First-principles data

According to r2SCAN meta-GGA, monoclinic LaYIrO$_5$ [C2/m] has a volume of 14 Å³ per atom.
At the r2SCAN meta-GGA level, orthorhombic Zr$_{10}$CoPd$_{10}$Pb$_9$Bi [Pmm2] shows a volume of 22 Å³ per atom.
According to r2SCAN meta-GGA, tetragonal Ti$_4$CrGa$_3$ [I4/mcm] has a volume of 16 Å³ per atom.
According to r2SCAN meta-GGA, tetragonal Li$_2$Co$_2$Pt$_5$Ga$_3$ [P4/nmm] has a volume of 13 Å³ per atom.
At the r2SCAN meta-GGA level, rhombohedral Cu$_3$Zn$_3$In [R-3m] shows a volume of 15 Å³ per atom.
According to r2SCAN meta-GGA, YFeN2 [C2/m] has a volume of 12 Å³ per atom.
According to r2SCAN meta-GGA, orthorhombic CuIr$_2$O$_5$ [Pmma] has a volume of 11 Å³ per atom.
According to r2SCAN meta-GGA, monoclinic Ti$_2$VCoZnSi [P2$_1$/m] has a volume of 14 Å³ per atom.
At the r2SCAN meta-GGA level, triclinic Cu$_5$O$_4$F [P-1] shows a volume of 11 Å³ per atom.
According to r2SCAN meta-GGA, tetragonal Sm$_{16}$AsS$_{15}$ [P4/mmm] has a volume of 23 Å³ per atom.
According to r²SCAN+rVV10, rhombohedral CaSn$_2$ [R-3m] has a volume of 31 Å³ per atom.
At the r2SCAN meta-GGA level, Fe5CoPd2N2 [I4/mmm] shows a volume of 11 Å³ per atom.